When YCuAl(10-10) surface [P-62m] is calculated with r2SCAN, the work function φ is 3.1 eV.

We ran r2SCAN on NiIrP<sub>6</sub>(010) surface [C2/m] and found that its work function φ is 5.2 eV.